Q: What does r2SCAN give for K2CoMnS4 (space group #22)?
A: The net magnetization is 0.00 Bohr magnetons per atom.

Q: What does r2SCAN give for Li2Ge2Se5 (space group #5)?
A: The net magnetization is 0.00 Bohr magnetons per atom.

Q: What does HSE06 give for KZrSe2 (space group #166)?
A: The net magnetization is 0.00 Bohr magnetons per atom.

Q: What does r2SCAN give for NiPtAl4 (space group #166)?
A: The net magnetization is 0.00 Bohr magnetons per atom.

Task: estimate the r2SCAN result for V4SnTe (space group #107).
Answer: net magnetization 0.00 Bohr magnetons per atom

Q: What does r2SCAN give for Mn2Ni12P7 (space group #174) (remark: the magnetic order is undecided)?
A: The net magnetization is 0.31 Bohr magnetons per atom.

Task: estimate the PBE0 result for suanite (Mg2B2O5).
Answer: net magnetization 0.00 Bohr magnetons per atom

Q: What does r2SCAN give for CuMg3Ni3O8 (space group P-1) (remark: the magnetic order is undecided)?
A: The net magnetization is 0.20 Bohr magnetons per atom.